DFT results

| crystal | method | result |
|---|---|---|
| formation of RuH(CH3)Cl2(CO)2 from RuCl2(CO)2 and CH4 by gas-phase oxidative addition | ωB97X-D3(BJ) | TS entropy at 298 K and 1 bar relative to separated reactants (singlet pathway, step 2 of 2) -149.1 J/(mol K); zero-point correction to the barrier measured from the separated reactants for step 2 of 2 on the singlet pathway 0.6 kJ/mol |
| the gas-phase protolysis W(OH)3Br2 + H2O → W(OH)4Br + HBr | ωB97X-D3(BJ) | transition-state entropy at 298 K and 1 bar (relative to the separated reactants, doublet path, step 1 of 2) -167.1 J/(mol K); zero-point contribution to the transition-state enthalpy (relative to the separated reactants, doublet path, step 1 of 2) 5.0 kJ/mol |
| vapor-phase conversion of Pt(CH2CHCH2)2 and AlH3 into PtH(CH2CHCH2) and AlH2(CH2CHCH2) by exchange of ligands | ωB97X-D3(BJ) | TS entropy at 298 K and 1 bar relative to separated reactants (singlet pathway, step 1 of 2) -158.2 J/(mol K); zero-point correction to the barrier measured from the separated reactants for step 1 of 2 on the singlet pathway 9.6 kJ/mol |